bütschliite CaK2C2O6, uniaxial strain ε = +4.5% along [1-100] / PBEsol+D3 (remark: doubtful) / orientationally averaged effective hole mass (harmonic average) 2.314 mₑ